First-principles data

- Ba₃Sc₂TaO₉ (space group #164): r2SCAN mean Bader atomic volume of barium 22.0 Å^3, mean Bader atomic volume of scandium 8.2 Å^3, mean Bader atomic volume of tantalum 8.8 Å^3, mean Bader atomic volume of oxygen 13.5 Å^3
- CrTi₄Te₈ (space group #12): r²SCAN+rVV10 distance between the nearest titanium and tellurium atoms 2.72 Å, distance between the nearest chromium and tellurium atoms 2.77 Å
- HfCr₅P₃ (space group #11): r2SCAN distance between the nearest chromium and phosphorus atoms 2.31 Å, distance between the nearest hafnium and phosphorus atoms 2.76 Å
- NiPd₄Zn₃ (space group #123): r2SCAN bare Drude plasma energy 4.66 eV, lowest principal unscreened plasma frequency 4.46 eV, plasmonic quality factor −ε1/ε2 at 633 nm 0.28, solar-weighted absorptance of an optically thick sample 37 %, light transmittance τv of a 10 nm layer 25 %, spectral width of the hyperbolic regime 0.00 eV